Calculated properties

At the r2SCAN+rVV10 level, benzotriazole adsorbed on bare C54-TiSi2(001) (coverage 0.64 per nm², intact) (remark: the thin slab distorts; the surface is metastable, as it has a lower form) shows a closest bonding distance of adsorbate N to surface Ti of 2.16 Å, a closest bonding distance of adsorbate N to surface Si of 1.86 Å, a largest N-N bond length change upon adsorption of 0.152 Å, a largest-magnitude change in C-N bond length on adsorption (signed) of 0.075 Å and a largest C-C bond length change upon adsorption of -0.019 Å. According to rev-vdW-DF2, NH3* on N/Ti-terminated TiN(100) has a shortest interfacial N–Ti bond, adsorbate N to surface Ti of 2.29 Å and an intra-adsorbate N–H bond length of 1.02 Å.